amorphous InGaZnO4 of low density (5.24 g/cm³), Ga atom (bonded to 4 O; 3.01 Å from the defect) at interstitial H (charge -1; as H on metal; nearest metals In at 1.8 Å, In at 2.8 Å, Ga at 3.0 Å, Zn at 3.2 Å and In at 3.3 Å) | r2SCAN meta-GGA (remark: such values missed their lab check; a learned potential made the glass; usually not the lowest form at this charge; includes a lasting rearrangement of the glass) | quadrupole coupling C_Q of ⁷¹Ga: -20.9 MHz | field-gradient asymmetry η: 0.51
amorphous phase of In-Ga-Zn-O with 1:3:2 cation stoichiometry, Ga atom (bonded to 4 O; 3.50 Å from the defect) at an O vacancy holding one H (charge -1; as H on metal; the missing O was bonded to 2 In and 1 Ga; nearest metals In at 1.4 Å, In at 1.8 Å, Ga at 2.3 Å, Zn at 3.4 Å and Zn at 3.4 Å) | r2SCAN meta-GGA (remark: such values missed their lab check; a learned potential made the glass; metals trap two of the electrons, and in HSE06 such forms are almost never as stable as charge +1) | quadrupole coupling C_Q of ⁷¹Ga: -15.0 MHz | field-gradient asymmetry η: 0.43